Ti4FeNi3 (P4/mmm) / GGA-PBEsol / density of states within about 0.2 eV of the Fermi level 1.196 states/eV per atom